Computed values

| compound | system | functional | remark | result |
|---|---|---|---|---|
| cyclo[C(CH2CH3)CH(O)CHCHCH]* + O* → cyclo[C(CHCH3)CH(O)CHCHCH]* + OH* on Rh(100) | - | harmonic transition-state theory on optB88-vdW//rev-vdW-DF2 | the same calculation in rev-vdW-DF2 missed its lab check on barriers | log10 of the forward rate constant in s⁻¹ (200 °C, per site at unit coverages) 3.7; log10 of the forward rate constant in s⁻¹ (300 °C, per site at unit coverages) 5.2; log10 of the forward rate constant in s⁻¹ (400 °C, per site at unit coverages) 6.3; log10 of the backward rate constant in s⁻¹ (300 °C, per site at unit coverages) 3.9 |
| the reaction Al(C2H5)* → Al* + C2H5* on Al/Cu-terminated θ-CuAl2(101) | - | harmonic transition-state theory on RPBE//rev-vdW-DF2 | - | log10 of the forward rate constant in s⁻¹ (200 °C) 2.2; log10 of the forward rate constant in s⁻¹ (300 °C) 4.0; log10 of the forward rate constant in s⁻¹ (400 °C) 5.2; log10 of the backward rate constant in s⁻¹ (300 °C, per site at unit coverages) 6.1 |
| loss of one I atom from adsorbed SiFI to the surface, forming SiF* and I*, on Si-terminated Mo5Si3(110) | - | harmonic transition-state theory on rev-vdW-DF2 | this method missed its lab check on barriers | log10 of the forward rate constant in s⁻¹ (200 °C) 9.5; log10 of the forward rate constant in s⁻¹ (300 °C) 10.0; log10 of the forward rate constant in s⁻¹ (400 °C) 10.4; log10 of the backward rate constant in s⁻¹ (300 °C, per site at unit coverages) 4.9 |
| reaction Si2H6* + F* → SiH3SiH2* + HF* on Si-terminated PtSi(011) (axes b < a < c) precovered with 5.1 F per nm² | supercell area of 1.58 nm² | harmonic transition-state theory on optB88-vdW//rev-vdW-DF2 | the same calculation in rev-vdW-DF2 missed its lab check on clean surfaces' barriers; it may split as it lands; the surface itself rearranges; only an estimate, as no saddle converged | log10 of the forward rate constant in s⁻¹ (200 °C, per site at unit coverages) -7.9; log10 of the forward rate constant in s⁻¹ (300 °C, per site at unit coverages) -4.6; log10 of the forward rate constant in s⁻¹ (400 °C, per site at unit coverages) -2.2 |
| reaction Ru(MeCp)2* + H* → Ru(MeCp)* + MeCpH* on Ru(0001) precovered with 10.1 H per nm² | 1.59 nm² cell, MeCpH: 1-methylcyclopentadiene | harmonic transition-state theory on RPBE//rev-vdW-DF2 | the search may have missed a lower arrangement of the layer; the path may rise further; only an estimate, as no saddle converged; may be too fast, as any rise to the separated fragments isn't counted | log10 of the forward rate constant in s⁻¹ (200 °C, per site at unit coverages) -2.2; log10 of the forward rate constant in s⁻¹ (300 °C, per site at unit coverages) 0.4; log10 of the forward rate constant in s⁻¹ (400 °C, per site at unit coverages) 2.2 |
| the reaction HI* + O* → OH* + I* on Cu(111) | - | harmonic transition-state theory on optB88-vdW//rev-vdW-DF2 | the same calculation in rev-vdW-DF2 missed its lab check on barriers; probably too high; no saddle, as the path falls straight to the products | log10 of the forward rate constant in s⁻¹ (200 °C, per site at unit coverages) 13.0; log10 of the forward rate constant in s⁻¹ (300 °C, per site at unit coverages) 13.1; log10 of the forward rate constant in s⁻¹ (400 °C, per site at unit coverages) 13.1 |
| cleavage of Si2Cl6* into SiCl2SiCl3* + Cl* on a CoSi2(111) slab terminated by Si and pre-covered by 0.7 iPr-dad per nm² | 1.49 nm² cell, iPr-dad: 1,4-diisopropyl-1,4-diazabutadiene | harmonic transition-state theory on optB88-vdW//rev-vdW-DF2 | the same calculation in rev-vdW-DF2 missed its lab check on clean surfaces' barriers; may be too fast, as any rise to the separated fragments isn't counted | log10 of the forward rate constant in s⁻¹ (200 °C) 2.6; log10 of the forward rate constant in s⁻¹ (300 °C) 4.2; log10 of the forward rate constant in s⁻¹ (400 °C) 5.4; log10 of the reaction probability per collision from the gas (300 °C, if the layer doesn't block it) -5.0 |
| the reaction Ir(EtCp)* + H* → Ir* + EtCpH* on Ir(100) | EtCpH: 1-ethylcyclopentadiene | harmonic transition-state theory on r2SCAN+rVV10//rev-vdW-DF2 | the same calculation in rev-vdW-DF2 missed its lab check on barriers; only an estimate, as no saddle converged | log10 of the forward rate constant in s⁻¹ (200 °C, per site at unit coverages) -22.2; log10 of the forward rate constant in s⁻¹ (300 °C, per site at unit coverages) -15.8; log10 of the forward rate constant in s⁻¹ (400 °C, per site at unit coverages) -11.4; log10 of the backward rate constant in s⁻¹ (300 °C, per site at unit coverages) -6.7 |
| SiH3Cl(ads) → SiH3(ads) + Cl(ads) on iPr-amd-precovered (1.3 nm⁻²) Co/Si-terminated CoSi(100) | 1.56 nm² cell, iPr-amd: N,N'-diisopropylacetamidinate | harmonic transition-state theory on rev-vdW-DF2 | this method missed its lab check on clean surfaces' barriers; it may split as it lands; the barrier may be too high, as the path starts above the reactants' lowest state | log10 of the forward rate constant in s⁻¹ (200 °C) 6.6; log10 of the forward rate constant in s⁻¹ (300 °C) 7.7; log10 of the forward rate constant in s⁻¹ (400 °C) 8.5 |
| reaction Zr(CH3O)* + H* → Zr* + CH3OH* on Si-terminated ZrSi2(021) (axes c < a < b) | - | harmonic transition-state theory on optB88-vdW//rev-vdW-DF2 | the same calculation in rev-vdW-DF2 missed its lab check on barriers; the path's real top is probably higher; only an estimate, as no saddle converged | log10 of the forward rate constant in s⁻¹ (200 °C, per site at unit coverages) -12.3; log10 of the forward rate constant in s⁻¹ (300 °C, per site at unit coverages) -7.7; log10 of the forward rate constant in s⁻¹ (400 °C, per site at unit coverages) -4.5; log10 of the backward rate constant in s⁻¹ (300 °C, per site at unit coverages) 11.2 |
| the reaction Hf(NH3)Cl3* → HfCl3* + NH3* on Hf/N-terminated HfN(100) | - | harmonic transition-state theory on optB88-vdW//rev-vdW-DF2 | the same calculation in rev-vdW-DF2 missed its lab check on barriers | log10 of the forward rate constant in s⁻¹ (200 °C) 6.5; log10 of the forward rate constant in s⁻¹ (300 °C) 7.5; log10 of the forward rate constant in s⁻¹ (400 °C) 8.2; log10 of the backward rate constant in s⁻¹ (300 °C, per site at unit coverages) 8.8 |
| the reaction Si3H8* → SiH3SiH2SiH2* + H* on Si-terminated NbSi2(10-12) precovered with 7.8 CH3 per nm² | 1.53 nm² cell | harmonic transition-state theory on r2SCAN+rVV10//rev-vdW-DF2 | the same calculation in rev-vdW-DF2 missed its lab check on clean surfaces' barriers; the surface itself rearranges; it may split as it lands; may include a further rebuilding of the surface; getting through the layer probably has a higher barrier | log10 of the forward rate constant in s⁻¹ (200 °C) 11.6; log10 of the forward rate constant in s⁻¹ (300 °C) 11.5; log10 of the forward rate constant in s⁻¹ (400 °C) 11.4 |
| reaction RuCl4* + Si* → RuCl3* + SiCl* on Ru/Si-terminated CsCl-type RuSi(110) precovered with 14.4 Si per nm² | supercell area of 0.97 nm² | harmonic transition-state theory on rev-vdW-DF2 | this method missed its lab check on clean surfaces' barriers; the surface itself rearranges; an adsorbed state may be short-lived; only an estimate, as no saddle converged | log10 of the forward rate constant in s⁻¹ (200 °C, per site at unit coverages) -17.1; log10 of the forward rate constant in s⁻¹ (300 °C, per site at unit coverages) -11.6; log10 of the forward rate constant in s⁻¹ (400 °C, per site at unit coverages) -7.8 |
| reaction Si3H8* → SiH3SiH2SiH2* + H* on Si-terminated MnP-type RhSi(011) (axes b < a < c) precovered with 4.4 CH2CHCH2 per nm² | supercell area of 1.58 nm² | harmonic transition-state theory on optB88-vdW//rev-vdW-DF2 | the same calculation in rev-vdW-DF2 missed its lab check on clean surfaces' barriers; the layer rearranges into a higher form than its reference, and a lower one may exist | log10 of the forward rate constant in s⁻¹ (200 °C) -7.1; log10 of the forward rate constant in s⁻¹ (300 °C) -3.8; log10 of the forward rate constant in s⁻¹ (400 °C) -1.5; log10 of the reaction probability per collision from the gas (300 °C, if the layer doesn't block it) -15.4 |
| reaction Cu(P(CH3)3)(Cp)* → Cu(Cp)* + P(CH3)3* on Al/Cu-terminated η2-CuAl(001) (axes b < c < a) | - | harmonic transition-state theory on r2SCAN+rVV10//rev-vdW-DF2 | the same calculation in rev-vdW-DF2 missed its lab check on barriers | log10 of the forward rate constant in s⁻¹ (200 °C) 10.8; log10 of the forward rate constant in s⁻¹ (300 °C) 11.1; log10 of the forward rate constant in s⁻¹ (400 °C) 11.3; log10 of the backward rate constant in s⁻¹ (300 °C, per site at unit coverages) 4.4; log10 of the reaction probability per collision from the gas (300 °C) 0.0 |
| the reaction Mo(CH2CHCH2)Cp(CO)2* + O* → Mo(CH2CHCH2)Cp(CO)* + CO2* on Mo(110) precovered with 9.1 O per nm² | 1.75 nm² cell | harmonic transition-state theory on optB88-vdW//rev-vdW-DF2 | the same calculation in rev-vdW-DF2 missed its lab check on clean surfaces' barriers; the barrier may be too high, as the path starts above the reactants' lowest state; a lower path, on which other bonds change too, may exist; no saddle, and the path may rise further; may be too fast, as any rise to the separated fragments isn't counted | log10 of the forward rate constant in s⁻¹ (200 °C, per site at unit coverages) -4.9; log10 of the forward rate constant in s⁻¹ (300 °C, per site at unit coverages) -1.7; log10 of the forward rate constant in s⁻¹ (400 °C, per site at unit coverages) 0.6 |
| reaction Al(acac)(CH3)2* → Al(acac)(CH3)* + CH3* on Al-terminated Ni2Al3(10-11) | acac: acetylacetonate | harmonic transition-state theory on r2SCAN+rVV10//rev-vdW-DF2 | the same calculation in rev-vdW-DF2 missed its lab check on barriers | log10 of the forward rate constant in s⁻¹ (200 °C) 8.4; log10 of the forward rate constant in s⁻¹ (300 °C) 9.1; log10 of the forward rate constant in s⁻¹ (400 °C) 9.5; log10 of the backward rate constant in s⁻¹ (300 °C, per site at unit coverages) 6.1; log10 of the reaction probability per collision from the gas (300 °C) 0.0 |
| reaction Al(CH3CH(CH2)CH3)2(MeCp)* → Al(CH3CH(CH2)CH3)(MeCp)* + CH3CH(CH2)CH3* on Al-terminated D023-ZrAl3(110) | - | harmonic transition-state theory on r2SCAN+rVV10//rev-vdW-DF2 | the same calculation in rev-vdW-DF2 missed its lab check on barriers | log10 of the forward rate constant in s⁻¹ (200 °C) 12.0; log10 of the forward rate constant in s⁻¹ (300 °C) 12.1; log10 of the forward rate constant in s⁻¹ (400 °C) 12.2; log10 of the backward rate constant in s⁻¹ (300 °C, per site at unit coverages) 6.1; log10 of the reaction probability per collision from the gas (300 °C) 0.0 |
| reaction Ni(CH2CHCH2)(Cp)* → Ni(cyclo[CCHCHCHCH])(CH2CHCH2)* + H* on Al/Ni-terminated NiAl(110) precovered with 12.8 Al per nm² | supercell area of 0.94 nm² | harmonic transition-state theory on rev-vdW-DF2 | this method missed its lab check on clean surfaces' barriers; the surface itself rearranges; a lower path, on which other bonds change too, may exist | log10 of the forward rate constant in s⁻¹ (200 °C) -8.9; log10 of the forward rate constant in s⁻¹ (300 °C) -5.2; log10 of the forward rate constant in s⁻¹ (400 °C) -2.5; log10 of the reaction probability per collision from the gas (300 °C) -5.8 |
| cleavage of Si2Cl6* to 2 SiCl3* on Si-terminated tetragonal MoSi2(112) at 4.8 nm⁻² I precoverage | supercell area of 1.24 nm² | harmonic transition-state theory on r2SCAN+rVV10//rev-vdW-DF2 | the same calculation in rev-vdW-DF2 missed its lab check on clean surfaces' barriers; the barrier may be too high, as the path starts above the reactants' lowest state; the surface itself rearranges; the layer rearranges into a higher form than its reference, and a lower one may exist; may be too fast, as any rise to the separated fragments isn't counted | log10 of the forward rate constant in s⁻¹ (200 °C) -18.8; log10 of the forward rate constant in s⁻¹ (300 °C) -13.4; log10 of the forward rate constant in s⁻¹ (400 °C) -9.7; log10 of the reaction probability per collision from the gas (300 °C, if the layer doesn't block it) -26.9 |
| the reaction CHCHCHCHCHO* + O* → CHCHCHCHCO* + OH* on Pt(111) | - | harmonic transition-state theory on rev-vdW-DF2 | this method missed its lab check on barriers | log10 of the forward rate constant in s⁻¹ (200 °C, per site at unit coverages) 1.6; log10 of the forward rate constant in s⁻¹ (300 °C, per site at unit coverages) 3.6; log10 of the forward rate constant in s⁻¹ (400 °C, per site at unit coverages) 5.0; log10 of the backward rate constant in s⁻¹ (300 °C, per site at unit coverages) -0.6 |
| TaCl(ad) → Ta(ad) + Cl(ad) on the Al-terminated Al3Ta(110) slab pre-dosed with 8.6 C per nm² | supercell area of 1.4 nm² | harmonic transition-state theory on rev-vdW-DF2 | this method missed its lab check on clean surfaces' barriers; the surface itself rearranges; the layer has a lower arrangement that the search missed; the saddle has no imaginary mode on a rigid slab; may include a further rebuilding of the surface | log10 of the forward rate constant in s⁻¹ (200 °C) 2.2; log10 of the forward rate constant in s⁻¹ (300 °C) 4.0; log10 of the forward rate constant in s⁻¹ (400 °C) 5.2 |
| *CH2CCH → *CHCCH + *H on the N/Ti-terminated TiN(100) facet | - | harmonic transition-state theory on rev-vdW-DF2 | this method missed its lab check on barriers | log10 of the forward rate constant in s⁻¹ (200 °C) -5.9; log10 of the forward rate constant in s⁻¹ (300 °C) -2.6; log10 of the forward rate constant in s⁻¹ (400 °C) -0.3; log10 of the backward rate constant in s⁻¹ (300 °C, per site at unit coverages) 7.7 |
| the reaction Al(C2H5)2Cl* → Al(C2H5)Cl* + C2H5* on Al/Ru-terminated RuAl(110) | - | harmonic transition-state theory on optB88-vdW//rev-vdW-DF2 | the same calculation in rev-vdW-DF2 missed its lab check on barriers | log10 of the forward rate constant in s⁻¹ (200 °C) 11.2; log10 of the forward rate constant in s⁻¹ (300 °C) 11.6; log10 of the forward rate constant in s⁻¹ (400 °C) 11.8; log10 of the backward rate constant in s⁻¹ (300 °C, per site at unit coverages) 10.6; log10 of the reaction probability per collision from the gas (300 °C) 0.0 |